Task: estimate the rev-vdW-DF2 result for SiCl2CH3(ads) → SiClCH3(ads) + Cl(ads) on the Mo(110) surface (remark: this method missed its lab check; further bonds break past the saddle; the top lies below the separated reactants or products).
Answer: activation barrier from the adsorbed reactant -0.01 eV

Q: What does rev-vdW-DF2 give for CH3C(CH)O(ads) → CH3C(C)O(ads) + H(ads) on the Ru(10-15) surface (remark: this method missed its lab check)?
A: The activation barrier from the adsorbed reactant is 0.02 eV.